Relaxed structures from a DFT study of these cases:
- interstitial F in Os (P63/mmc)
- a neutral Os vacancy in Os (P63/mmc)
- F trapped at a vacancy in Os (P63/mmc)
- F migration by the interstitial mechanism in Os (P63/mmc)

They can include metastable forms, forms that only their symmetry keeps from distorting, and reference structures, such as a clean host or a free molecule. Many lattices were held, and may come from another functional. Learned potentials proposed many of the starting structures, and made any amorphous part.

A supercell (1 F and 96 Os atoms), relaxed in r2SCAN:
97
Lattice="10.96 0 0 -5.48 9.4916 0 0 0 12.9651" pbc="T T T"
Os -0.002 1.582 0.636
Os 2.728 1.571 1.058
Os 5.479 1.574 1.079
Os 8.229 1.571 1.058
Os -1.357 3.952 1.057
Os 1.354 3.951 1.058
Os 4.103 3.952 1.084
Os 6.854 3.952 1.084
Os -2.735 6.332 1.08
Os -0.001 6.325 1.075
Os 2.732 6.332 1.08
Os 5.479 6.334 1.084
Os -4.107 8.715 1.058
Os -1.374 8.702 1.074
Os 1.371 8.702 1.074
Os 4.104 8.715 1.058
F 0 1.581 2.576
Os 4.119 0.801 3.246
Os 6.838 0.801 3.246
Os 2.717 3.152 3.238
Os 5.479 3.158 3.238
Os 8.24 3.152 3.238
Os -1.385 5.541 3.246
Os 1.383 5.54 3.246
Os 4.104 5.54 3.238
Os 6.854 5.54 3.238
Os -2.745 7.896 3.246
Os -0.001 7.91 3.234
Os 2.743 7.896 3.246
Os 5.479 7.936 3.239
Os 1.588 0.664 3.373
Os 9.369 0.665 3.373
Os -0.002 3.417 3.373
Os -0.001 1.582 5.394
Os 2.771 1.594 5.445
Os 5.479 1.584 5.406
Os 8.187 1.594 5.444
Os -1.398 3.977 5.444
Os 1.395 3.977 5.444
Os 4.109 3.955 5.402
Os 6.848 3.955 5.402
Os -2.742 6.327 5.406
Os -0.001 6.341 5.409
Os 2.74 6.327 5.406
Os 5.479 6.328 5.402
Os -4.105 8.667 5.445
Os -1.36 8.694 5.409
Os 1.357 8.694 5.409
Os 4.102 8.667 5.445
Os 1.373 0.789 7.555
Os 4.119 0.787 7.566
Os 6.838 0.787 7.566
Os 9.584 0.789 7.555
Os -0.001 3.169 7.555
Os 2.746 3.169 7.559
Os 5.479 3.168 7.562
Os 8.211 3.169 7.559
Os -1.373 5.548 7.567
Os 1.37 5.548 7.566
Os 4.112 5.535 7.562
Os 6.846 5.535 7.562
Os -2.732 7.903 7.567
Os -0.001 7.91 7.57
Os 2.73 7.903 7.567
Os 5.479 7.901 7.559
Os -0.001 1.582 9.699
Os 2.754 1.59 9.704
Os 5.479 1.585 9.722
Os 8.204 1.59 9.704
Os -1.386 3.964 9.704
Os 1.383 3.964 9.704
Os 4.113 3.957 9.721
Os 6.845 3.957 9.721
Os -2.744 6.326 9.722
Os -0.001 6.332 9.729
Os 2.741 6.326 9.722
Os 5.479 6.323 9.721
Os -4.111 8.684 9.704
Os -1.367 8.699 9.729
Os 1.365 8.699 9.729
Os 4.108 8.684 9.704
Os 1.441 0.75 11.788
Os 9.517 0.75 11.788
Os -0.001 3.247 11.788
Os 4.109 0.794 11.878
Os 6.849 0.794 11.878
Os 2.745 3.168 11.869
Os 5.479 3.166 11.893
Os 8.212 3.168 11.869
Os -1.374 5.535 11.878
Os 1.372 5.535 11.878
Os 4.11 5.536 11.893
Os 6.847 5.536 11.893
Os -2.744 7.908 11.878
Os -0.001 7.91 11.892
Os 2.742 7.908 11.878
Os 5.479 7.903 11.869

A supercell (1 F and 95 Os atoms), relaxed in r2SCAN:
96
Lattice="10.96 0 0 -5.48 9.4916 0 0 0 12.9651" pbc="T T T"
Os 2.781 1.58 1.065
Os 5.479 1.574 1.083
Os 8.177 1.58 1.065
Os -1.39 3.993 1.065
Os 1.388 3.993 1.065
Os 4.108 3.954 1.076
Os 6.85 3.955 1.076
Os -2.734 6.332 1.083
Os -0.001 6.327 1.073
Os 2.732 6.332 1.083
Os 5.479 6.33 1.076
Os -4.087 8.665 1.065
Os -1.372 8.702 1.073
Os 1.37 8.702 1.073
Os 4.086 8.666 1.065
F -0.001 1.582 1.882
Os 4.109 0.79 3.242
Os 6.85 0.79 3.242
Os 2.732 3.16 3.222
Os 5.479 3.167 3.245
Os 8.226 3.16 3.222
Os -1.369 5.537 3.242
Os 1.368 5.537 3.242
Os 4.111 5.536 3.245
Os 6.847 5.536 3.245
Os -2.74 7.911 3.242
Os -0.001 7.91 3.244
Os 2.739 7.911 3.242
Os 5.479 7.918 3.222
Os 1.434 0.754 3.252
Os 9.524 0.753 3.252
Os -0.001 3.239 3.252
Os -0.001 1.582 5.389
Os 2.74 1.577 5.394
Os 5.479 1.584 5.404
Os 8.218 1.577 5.394
Os -1.366 3.958 5.393
Os 1.365 3.959 5.393
Os 4.105 3.953 5.4
Os 6.853 3.953 5.399
Os -2.742 6.327 5.404
Os -0.001 6.33 5.405
Os 2.741 6.327 5.404
Os 5.479 6.333 5.4
Os -4.105 8.703 5.394
Os -1.369 8.7 5.405
Os 1.368 8.7 5.405
Os 4.104 8.703 5.394
Os 1.369 0.791 7.559
Os 4.106 0.793 7.561
Os 6.852 0.793 7.561
Os 9.59 0.791 7.559
Os -0.001 3.164 7.559
Os 2.737 3.163 7.571
Os 5.479 3.168 7.56
Os 8.222 3.163 7.571
Os -1.371 5.533 7.561
Os 1.369 5.533 7.561
Os 4.112 5.535 7.56
Os 6.846 5.535 7.56
Os -2.744 7.912 7.561
Os -0.001 7.91 7.566
Os 2.742 7.912 7.561
Os 5.479 7.913 7.571
Os -0.001 1.582 9.73
Os 2.734 1.576 9.73
Os 5.479 1.585 9.717
Os 8.225 1.576 9.73
Os -1.362 3.954 9.73
Os 1.361 3.954 9.73
Os 4.107 3.954 9.727
Os 6.851 3.954 9.727
Os -2.743 6.327 9.717
Os -0.001 6.324 9.722
Os 2.742 6.327 9.717
Os 5.479 6.33 9.727
Os -4.107 8.709 9.73
Os -1.374 8.703 9.722
Os 1.373 8.703 9.722
Os 4.106 8.709 9.73
Os 1.349 0.802 11.885
Os 4.116 0.79 11.876
Os 6.842 0.79 11.876
Os 9.609 0.803 11.885
Os -0.001 3.141 11.885
Os 2.728 3.157 11.896
Os 5.479 3.164 11.878
Os 8.231 3.158 11.896
Os -1.373 5.544 11.876
Os 1.371 5.544 11.876
Os 4.109 5.537 11.878
Os 6.85 5.537 11.878
Os -2.736 7.905 11.876
Os -0.001 7.91 11.879
Os 2.734 7.905 11.876
Os 5.479 7.923 11.896
